- InZnCuNiCo2Ti2 (P4/nmm, no. 129): r2SCAN meta-GGA (remark: the magnetic order is undecided) largest atomic moment 1.33 μB, magnetisation 0.00 T, size of the spin polarisation at Fermi level 0.00 %, lead of parallel spins over the best other order -3 meV per magnetic atom
- VMgN2 (R-3m, no. 166), no spin: r2SCAN meta-GGA formation energy -1.1 eV per atom
- HfNiSe4 (P-3m1, no. 164): r²SCAN+rVV10 formation energy -0.9 eV per atom
- ordered MgMnGe0.5Si0.5 (P4mm, no. 99): r2SCAN meta-GGA largest atomic moment 3.44 μB, magnetisation 0.00 T, size of the spin polarisation at Fermi level 0.00 %, lead of parallel spins over the best other order -117 meV per magnetic atom